Relaxed structures from a DFT study of HCHO adsorbed on Rh(111) precovered with 1.3 hfac per nm²

They can include metastable forms and reference structures, such as a clean host or a free molecule. Learned potentials proposed many of the starting structures, and made any amorphous part.

A slab (C11F12H4O5Rh100), relaxed in rev-vdW-DF2 with the first 50 atoms held:
132
Lattice="13.4753 0 0 -6.7377 11.67 0 0 0 25" pbc="T T F"
Rh 0 1.556 6
Rh 2.695 1.556 6
Rh 5.39 1.556 6
Rh 8.085 1.556 6
Rh 10.78 1.556 6
Rh -1.347 3.89 6
Rh 1.348 3.89 6
Rh 4.043 3.89 6
Rh 6.738 3.89 6
Rh 9.433 3.89 6
Rh -2.695 6.224 6
Rh 0 6.224 6
Rh 2.695 6.224 6
Rh 5.39 6.224 6
Rh 8.085 6.224 6
Rh -4.043 8.558 6
Rh -1.347 8.558 6
Rh 1.348 8.558 6
Rh 4.043 8.558 6
Rh 6.738 8.558 6
Rh -5.39 10.892 6
Rh -2.695 10.892 6
Rh 0 10.892 6
Rh 2.695 10.892 6
Rh 5.39 10.892 6
Rh 1.348 0.778 8.2
Rh 4.043 0.778 8.2
Rh 6.738 0.778 8.2
Rh 9.433 0.778 8.2
Rh 12.128 0.778 8.2
Rh 0 3.112 8.2
Rh 2.695 3.112 8.2
Rh 5.39 3.112 8.2
Rh 8.085 3.112 8.2
Rh 10.78 3.112 8.2
Rh -1.347 5.446 8.2
Rh 1.348 5.446 8.2
Rh 4.043 5.446 8.2
Rh 6.738 5.446 8.2
Rh 9.433 5.446 8.2
Rh -2.695 7.78 8.2
Rh 0 7.78 8.2
Rh 2.695 7.78 8.2
Rh 5.39 7.78 8.2
Rh 8.085 7.78 8.2
Rh -4.043 10.114 8.2
Rh -1.347 10.114 8.2
Rh 1.348 10.114 8.2
Rh 4.043 10.114 8.2
Rh 6.738 10.114 8.2
Rh 0 4.666 10.348
Rh 8.092 4.663 10.347
Rh -4.038 7.002 10.346
Rh 6.73 7.001 10.348
Rh 4.039 11.665 10.346
Rh 2.692 0.003 10.352
Rh 5.402 0.003 10.376
Rh -1.345 2.329 10.362
Rh 1.349 2.331 10.363
Rh 4.062 2.319 10.393
Rh 6.738 2.324 10.362
Rh 9.433 2.328 10.358
Rh 10.775 4.641 10.437
Rh 2.68 4.66 10.422
Rh 5.398 4.651 10.39
Rh -1.341 7.006 10.351
Rh 1.348 7.007 10.37
Rh 4.018 6.983 10.369
Rh -2.683 9.345 10.354
Rh 0.025 9.337 10.423
Rh 2.692 9.329 10.362
Rh 5.384 9.33 10.352
Rh 8.08 9.342 10.354
Rh 1.341 11.647 10.4
Rh 6.708 11.652 10.386
Rh 2.701 1.552 12.521
Rh 10.793 1.596 12.504
Rh 4.043 3.888 12.526
Rh 5.399 6.249 12.516
Rh -2.709 6.261 12.521
Rh -0.034 6.267 12.509
Rh 8.092 6.288 12.507
Rh -4.039 8.576 12.521
Rh -1.376 8.565 12.526
Rh 6.761 8.566 12.513
Rh -5.406 10.901 12.517
Rh -2.732 10.89 12.516
Rh 2.714 10.966 12.537
Rh 0.015 1.545 12.598
Rh 8.109 1.569 12.554
Rh -1.342 3.931 12.592
Rh 1.324 3.909 12.584
Rh 9.413 3.921 12.6
Rh 6.74 3.982 12.551
Rh 2.706 6.229 12.585
Rh 4.085 8.544 12.551
Rh 0.001 10.905 12.575
Rh 5.37 10.905 12.592
Rh 1.369 8.564 12.743
Rh 5.399 1.581 12.767
O 0 3.663 14.249
O 7.979 3.651 14.246
O 3.946 10.625 14.251
C 0.004 2.308 14.534
C 7.78 2.284 14.475
C 3.737 9.263 14.468
O 2.385 6.522 14.565
O -0.293 11.211 14.566
C 6.324 1.986 14.68
C 2.279 8.97 14.665
C 5.769 0.664 14.758
C 1.721 7.65 14.756
H -0.919 1.978 15.037
H 0.929 1.993 15.046
H 1.705 9.778 15.138
H 5.763 2.786 15.18
F 10.019 2.125 15.34
F -0.242 6.381 15.271
F -2.913 11.048 15.32
F 5.951 9.219 15.391
C 8.714 1.839 15.613
C 4.68 8.775 15.584
C 4.555 0.466 15.678
F 3.718 1.534 15.697
F 4.729 7.434 15.692
C 0.493 7.459 15.66
F -0.328 8.53 15.682
F 8.634 0.524 15.883
F 8.399 2.507 16.751
F 4.267 9.268 16.78
F 4.979 0.261 16.944
F 0.902 7.225 16.926

A slab (C11F12H4O5Rh100), relaxed in rev-vdW-DF2 with the first 50 atoms held:
132
Lattice="13.4753 0 0 -6.7377 11.67 0 0 0 25" pbc="T T F"
Rh 0 1.556 6
Rh 2.695 1.556 6
Rh 5.39 1.556 6
Rh 8.085 1.556 6
Rh 10.78 1.556 6
Rh -1.347 3.89 6
Rh 1.348 3.89 6
Rh 4.043 3.89 6
Rh 6.738 3.89 6
Rh 9.433 3.89 6
Rh -2.695 6.224 6
Rh 0 6.224 6
Rh 2.695 6.224 6
Rh 5.39 6.224 6
Rh 8.085 6.224 6
Rh -4.043 8.558 6
Rh -1.347 8.558 6
Rh 1.348 8.558 6
Rh 4.043 8.558 6
Rh 6.738 8.558 6
Rh -5.39 10.892 6
Rh -2.695 10.892 6
Rh 0 10.892 6
Rh 2.695 10.892 6
Rh 5.39 10.892 6
Rh 1.348 0.778 8.2
Rh 4.043 0.778 8.2
Rh 6.738 0.778 8.2
Rh 9.433 0.778 8.2
Rh 12.128 0.778 8.2
Rh 0 3.112 8.2
Rh 2.695 3.112 8.2
Rh 5.39 3.112 8.2
Rh 8.085 3.112 8.2
Rh 10.78 3.112 8.2
Rh -1.347 5.446 8.2
Rh 1.348 5.446 8.2
Rh 4.043 5.446 8.2
Rh 6.738 5.446 8.2
Rh 9.433 5.446 8.2
Rh -2.695 7.78 8.2
Rh 0 7.78 8.2
Rh 2.695 7.78 8.2
Rh 5.39 7.78 8.2
Rh 8.085 7.78 8.2
Rh -4.043 10.114 8.2
Rh -1.347 10.114 8.2
Rh 1.348 10.114 8.2
Rh 4.043 10.114 8.2
Rh 6.738 10.114 8.2
Rh -0.003 4.661 10.347
Rh 8.09 4.668 10.349
Rh -4.044 7.003 10.349
Rh -1.346 7.004 10.347
Rh 4.041 11.665 10.347
Rh 5.398 0.008 10.371
Rh -1.345 2.329 10.366
Rh 1.35 2.328 10.361
Rh 4.067 2.32 10.393
Rh 6.739 2.327 10.36
Rh 9.434 2.328 10.354
Rh 2.683 4.646 10.399
Rh 10.775 4.641 10.437
Rh 5.401 4.665 10.411
Rh 1.354 7.005 10.352
Rh 4.062 6.982 10.368
Rh 6.735 7.007 10.369
Rh -2.7 9.344 10.351
Rh 2.699 9.331 10.352
Rh 5.393 9.327 10.361
Rh 8.057 9.326 10.394
Rh 0.003 9.358 10.385
Rh 1.356 11.647 10.412
Rh -4.05 11.667 10.353
Rh 6.723 11.652 10.377
Rh 2.705 1.558 12.522
Rh 8.118 1.557 12.548
Rh 10.786 1.595 12.504
Rh 4.021 3.885 12.528
Rh 6.746 3.961 12.537
Rh 2.681 6.238 12.526
Rh -2.686 6.262 12.519
Rh -0.002 6.279 12.51
Rh 8.12 6.276 12.5
Rh 1.334 8.55 12.516
Rh 4.002 8.539 12.548
Rh -4.03 8.579 12.522
Rh -1.366 8.561 12.522
Rh -5.396 10.917 12.52
Rh -2.721 10.89 12.514
Rh 5.391 10.973 12.538
Rh 0.028 1.56 12.602
Rh -1.334 3.94 12.592
Rh 1.331 3.932 12.596
Rh 9.419 3.911 12.599
Rh 5.372 6.236 12.583
Rh 0.01 10.889 12.586
Rh 2.733 10.9 12.586
Rh 5.401 1.573 12.754
Rh 6.721 8.581 12.75
O 7.987 3.626 14.24
O 4.144 10.625 14.249
O 0.002 3.688 14.255
C 0.008 2.329 14.534
C 7.783 2.263 14.469
C 4.341 9.261 14.463
O 5.731 6.517 14.564
O -0.33 11.191 14.567
C 6.325 1.971 14.672
C 5.796 8.967 14.671
C 5.756 0.655 14.759
C 6.372 7.656 14.76
H -0.918 2 15.033
H 0.93 2.017 15.052
H 5.769 2.779 15.166
H 6.35 9.774 15.167
F 10.022 2.111 15.331
F 8.362 6.433 15.291
F 2.111 9.171 15.345
F -2.947 11.071 15.325
C 8.719 1.795 15.596
C 3.388 8.774 15.571
C 4.535 0.482 15.677
F 3.712 1.561 15.682
F 3.384 7.434 15.707
C 7.6 7.491 15.67
F 8.397 8.587 15.692
F 8.656 0.475 15.821
F 8.395 2.429 16.752
F 3.764 9.305 16.763
F 4.95 0.284 16.947
F 7.192 7.258 16.936

A slab (C11F12H4O5Rh100), relaxed in rev-vdW-DF2 with the first 50 atoms held:
132
Lattice="13.4753 0 0 -6.7377 11.67 0 0 0 25" pbc="T T F"
Rh 0 1.556 6
Rh 2.695 1.556 6
Rh 5.39 1.556 6
Rh 8.085 1.556 6
Rh 10.78 1.556 6
Rh -1.347 3.89 6
Rh 1.348 3.89 6
Rh 4.043 3.89 6
Rh 6.738 3.89 6
Rh 9.433 3.89 6
Rh -2.695 6.224 6
Rh 0 6.224 6
Rh 2.695 6.224 6
Rh 5.39 6.224 6
Rh 8.085 6.224 6
Rh -4.043 8.558 6
Rh -1.347 8.558 6
Rh 1.348 8.558 6
Rh 4.043 8.558 6
Rh 6.738 8.558 6
Rh -5.39 10.892 6
Rh -2.695 10.892 6
Rh 0 10.892 6
Rh 2.695 10.892 6
Rh 5.39 10.892 6
Rh 1.348 0.778 8.2
Rh 4.043 0.778 8.2
Rh 6.738 0.778 8.2
Rh 9.433 0.778 8.2
Rh 12.128 0.778 8.2
Rh 0 3.112 8.2
Rh 2.695 3.112 8.2
Rh 5.39 3.112 8.2
Rh 8.085 3.112 8.2
Rh 10.78 3.112 8.2
Rh -1.347 5.446 8.2
Rh 1.348 5.446 8.2
Rh 4.043 5.446 8.2
Rh 6.738 5.446 8.2
Rh 9.433 5.446 8.2
Rh -2.695 7.78 8.2
Rh 0 7.78 8.2
Rh 2.695 7.78 8.2
Rh 5.39 7.78 8.2
Rh 8.085 7.78 8.2
Rh -4.043 10.114 8.2
Rh -1.347 10.114 8.2
Rh 1.348 10.114 8.2
Rh 4.043 10.114 8.2
Rh 6.738 10.114 8.2
Rh 1.345 2.33 10.341
Rh 8.1 4.663 10.346
Rh -1.348 11.668 10.348
Rh 2.69 0.014 10.38
Rh 8.095 0.004 10.359
Rh 10.775 0.007 10.371
Rh 4.064 2.316 10.404
Rh 6.749 2.332 10.351
Rh 12.119 2.326 10.386
Rh 9.455 2.354 10.412
Rh -2.683 4.671 10.354
Rh 0.013 4.655 10.381
Rh 2.694 4.662 10.363
Rh 5.39 4.661 10.351
Rh -4.032 7.008 10.361
Rh -1.34 7.025 10.372
Rh 1.349 7.014 10.356
Rh 4.042 7.01 10.352
Rh 6.763 6.994 10.382
Rh -5.364 9.328 10.389
Rh -2.699 9.337 10.373
Rh 5.399 9.335 10.36
Rh -0.006 9.351 10.41
Rh 2.695 9.369 10.395
Rh 6.734 11.666 10.357
Rh -1.341 3.901 12.51
Rh 4.068 3.91 12.51
Rh 6.693 3.89 12.506
Rh -2.661 6.208 12.547
Rh 0.018 6.206 12.524
Rh 2.699 6.229 12.529
Rh 5.36 6.233 12.52
Rh 8.015 6.188 12.549
Rh 1.356 8.547 12.527
Rh 4.035 8.54 12.528
Rh 6.726 8.54 12.52
Rh -5.414 10.872 12.517
Rh -2.751 10.906 12.509
Rh -0.058 10.865 12.533
Rh 5.398 10.865 12.515
Rh -0.028 1.523 12.59
Rh 5.393 1.528 12.593
Rh 2.661 1.57 12.575
Rh 8.071 1.594 12.551
Rh 10.773 1.57 12.587
Rh 1.347 3.88 12.589
Rh 9.409 3.923 12.59
Rh -1.345 8.539 12.587
Rh -4.054 8.53 12.758
Rh 2.681 10.896 12.756
O 6.345 0.437 14.239
O 1.837 2.623 14.246
O 8.948 5.286 14.248
C 7.625 0.945 14.471
C 0.662 1.938 14.513
C -3.444 6.141 14.465
O 10.678 1.146 14.574
O -1.772 8.723 14.568
C -3.922 7.545 14.678
C 1.871 11.502 14.674
C 10.031 0.009 14.764
C -3.079 8.704 14.763
H 0.846 0.979 15.026
H -0.096 2.568 15.009
H 8.578 7.615 15.177
H 1.454 10.616 15.168
F 6.624 2.952 15.335
F -2.247 4.25 15.337
F 5.374 10.623 15.324
F -3.018 11.04 15.3
C 7.553 1.991 15.598
C -2.545 5.558 15.569
F -1.38 6.221 15.704
F 3.552 9.464 15.697
C -3.554 9.849 15.673
F -4.904 9.995 15.687
C 4.062 10.716 15.683
F 8.725 2.604 15.824
F 7.174 1.386 16.753
F -3.187 5.61 16.763
F -3.158 9.612 16.942
F 4.033 11.186 16.95

A slab (C11F12H4O5Rh100), relaxed in rev-vdW-DF2 with the first 50 atoms held:
132
Lattice="13.4753 0 0 -6.7377 11.67 0 0 0 25" pbc="T T F"
Rh 0 1.556 6
Rh 2.695 1.556 6
Rh 5.39 1.556 6
Rh 8.085 1.556 6
Rh 10.78 1.556 6
Rh -1.347 3.89 6
Rh 1.348 3.89 6
Rh 4.043 3.89 6
Rh 6.738 3.89 6
Rh 9.433 3.89 6
Rh -2.695 6.224 6
Rh 0 6.224 6
Rh 2.695 6.224 6
Rh 5.39 6.224 6
Rh 8.085 6.224 6
Rh -4.043 8.558 6
Rh -1.347 8.558 6
Rh 1.348 8.558 6
Rh 4.043 8.558 6
Rh 6.738 8.558 6
Rh -5.39 10.892 6
Rh -2.695 10.892 6
Rh 0 10.892 6
Rh 2.695 10.892 6
Rh 5.39 10.892 6
Rh 1.348 0.778 8.2
Rh 4.043 0.778 8.2
Rh 6.738 0.778 8.2
Rh 9.433 0.778 8.2
Rh 12.128 0.778 8.2
Rh 0 3.112 8.2
Rh 2.695 3.112 8.2
Rh 5.39 3.112 8.2
Rh 8.085 3.112 8.2
Rh 10.78 3.112 8.2
Rh -1.347 5.446 8.2
Rh 1.348 5.446 8.2
Rh 4.043 5.446 8.2
Rh 6.738 5.446 8.2
Rh 9.433 5.446 8.2
Rh -2.695 7.78 8.2
Rh 0 7.78 8.2
Rh 2.695 7.78 8.2
Rh 5.39 7.78 8.2
Rh 8.085 7.78 8.2
Rh -4.043 10.114 8.2
Rh -1.347 10.114 8.2
Rh 1.348 10.114 8.2
Rh 4.043 10.114 8.2
Rh 6.738 10.114 8.2
Rh 1.348 2.33 10.349
Rh 2.708 4.667 10.345
Rh -1.343 6.991 10.349
Rh -2.702 9.327 10.344
Rh 8.092 0 10.352
Rh -1.33 2.317 10.39
Rh 4.011 2.322 10.396
Rh 6.732 2.339 10.353
Rh 9.44 2.342 10.385
Rh 0.009 4.661 10.375
Rh 5.39 4.678 10.354
Rh 8.082 4.672 10.371
Rh 10.766 4.651 10.369
Rh 1.363 6.996 10.374
Rh 4.046 7.003 10.376
Rh 6.757 6.996 10.424
Rh 9.431 6.992 10.361
Rh -0.029 9.317 10.394
Rh 2.696 9.336 10.354
Rh 5.401 9.334 10.377
Rh 8.079 9.306 10.397
Rh -4.049 11.66 10.35
Rh -1.352 11.668 10.351
Rh 4.067 11.653 10.391
Rh 6.738 11.658 10.362
Rh 8.071 1.542 12.52
Rh 5.386 1.562 12.52
Rh 10.782 1.554 12.522
Rh -1.351 3.907 12.52
Rh 6.695 3.873 12.516
Rh -2.656 6.206 12.546
Rh 0.002 6.244 12.51
Rh 5.389 6.228 12.523
Rh -4.023 8.623 12.536
Rh 1.324 8.584 12.519
Rh 4.015 8.584 12.52
Rh -2.664 10.936 12.506
Rh 0.008 10.914 12.527
Rh 2.679 10.908 12.527
Rh 2.67 1.542 12.576
Rh -0.001 1.637 12.551
Rh 1.354 3.95 12.564
Rh 4.029 3.893 12.61
Rh 9.43 3.877 12.582
Rh 2.703 6.291 12.59
Rh -1.371 8.576 12.601
Rh 6.747 8.566 12.572
Rh -5.365 10.889 12.551
Rh 8.103 6.211 12.744
Rh 5.4 10.913 12.766
O 1.247 1.293 14.247
O -2.795 8.275 14.247
H 1.659 3.96 14.342
C 2.814 4.346 14.315
O 2.921 5.651 14.509
C -3.003 6.912 14.466
C -5.694 11.597 14.476
O 9.123 4.169 14.567
O 6.446 8.858 14.56
C 9.014 6.617 14.664
C 6.326 11.302 14.683
C 8.457 5.296 14.754
C 5.771 9.98 14.758
H 3.297 3.696 15.075
H 8.44 7.425 15.136
H 12.503 0.43 15.185
F 6.518 3.998 15.306
F 3.822 8.693 15.288
F -3.454 11.435 15.337
F -0.781 6.854 15.37
F 6.383 6.156 15.648
C -2.054 6.425 15.577
C -4.756 11.151 15.611
F -2.016 5.083 15.692
C 7.23 5.107 15.662
C 4.552 9.774 15.67
F 3.723 10.844 15.701
F -4.841 9.837 15.885
F 1.667 0.154 16.75
F -2.452 6.927 16.773
F 7.639 4.92 16.936
F 4.973 9.545 16.933
